compound, space group, case, method, average nearest-neighbor distance [Å], minimum first-shell distance around Se [Å], largest Se–ligand distance in the first coordination shell [Å]
tetragonal selenium dioxide, P4_2/mbc, +6.75% [110]/[001] shear strain, r²SCAN+D3(BJ), 1.695, 1.640, 1.814